DFT results

We ran HSE06 on C on N's site next to Ga on Al's site in wurtzite AlN (P63mc) (in its lowest form at each charge) (remark: it may have changed its form; not checked against measurements) and found that its transition level above the valence band top at -2% biaxial strain in the (001) plane (+1/0) is 0.960 eV.
When Ta on Hf's site next to interstitial O in HfZrO4 (Pc) (an ordered alloy, in its lowest form at each charge) is calculated with HSE06 (remark: it may have changed its form; not checked against measurements), the transition level above the valence band top at -2% biaxial strain in the (001) plane (+1/-1) is 2.031 eV.